DFT results

Calculations on NaO3 (P21) (-0.5% uniaxial strain along [001]) with r²SCAN+rVV10 yield a DOS within ~0.2 eV of EF of 1.122 states/eV per atom, an E_strained − E_unstrained of 0.051 meV/atom and a tension-positive uniaxial stress of -0.141 GPa.
With rSCAN, we obtain for Hf2LiIn (P4/mmm) a DOS within ~0.2 eV of EF of 0.434 states/eV per atom and a mean Fermi speed of 3.552 10⁵ m/s.
Calculations on NbYN₂ (R-3m, #166) with HSE06 hybrid DFT yield a DOS within ~0.2 eV of EF of 0.295 states/eV per atom, a mean Fermi speed of 6.258 10⁵ m/s, a G_Hill of 156.2 GPa, a Hill-averaged Young's modulus of 388.1 GPa, a stiffness matrix element C11 of 444.6 GPa and a stiffness matrix element C12 of 137.5 GPa.
With MS0, we obtain for Ti₂YN₃ (I4/mmm, #139) a DOS within ~0.2 eV of EF of 0.386 states/eV per atom.
With OFR2, we obtain for NbHfSrBaO₆ (F-43m, #216) a DOS within ~0.2 eV of EF of 0.229 states/eV per atom.
With r2SCAN meta-GGA, we obtain for MoV₂TiS₆ (R3, #146) a DOS within ~0.2 eV of EF of 0.704 states/eV per atom.
With OFR2, we obtain for NbTi₂Si₂ (P4/mbm, #127) (-3% [110] uniaxial strain) a DOS within ~0.2 eV of EF of 0.471 states/eV per atom, an E_strained − E_unstrained of 12.76 meV/atom and a tension-positive uniaxial stress of -8.800 GPa.
Calculations on Ga₃PSb₂ (P3m1, #156) (under 0.5 GPa pressure) with r2SCAN meta-GGA yield a DOS within ~0.2 eV of EF of 0.029 states/eV per atom.